{"compound": "GaYO3", "space_group": "R32, no. 155", "method": "r2SCAN+D3(BJ)-ATM", "remark": "without LO-TO splitting", "highest phonon wavenumber at q = 0 (without LO–TO splitting) [cm-1]": 655}